Computed values

Compound; Space group; Case; Functional; Remark; Result
h-BN; P6_3/mmc; at 0.5 GPa; r²SCAN+rVV10; -; electron effective mass m* 0.52 m_e
trigonal Ga4SSe2Te; P3m1; -3.6% biaxial strain in the (0001) plane; HSE06@PBE; -; calculated band gap Eg 0.83 eV
rhombohedral ClHg2P; R3m; -; PBEsol; -; "electronic density of states near the Fermi level (within about 0.2 eV) 0.155 states/eV per atom; average vF 3.846 10⁵ m/s"
orthorhombic Al3IrNbRu4Ti; Amm2; -2.25% biaxial strain in the (100) plane, other dimensions held; r2SCAN; doubtful; electronic density of states near the Fermi level (within about 0.2 eV) 0.345 states/eV per atom
monoclinic Al5BP6; Cm; -; PET-OMat-S (machine-learned potential); -; heat of formation -0.50 eV atom⁻¹
famatinite-type AsCu3Se4; -; -; PET-OMAD-S (machine-learned potential); -; mean atomic volume 20.9 Å3/atom
H2MnO2; -; two-dimensional structure, +2% biaxial strain in its plane; PBEsol; -; ionization energy 1.83 eV
monoclinic GdO3PdRb; C2/m; -; PBE+U; -; heat of formation -2.29 eV atom⁻¹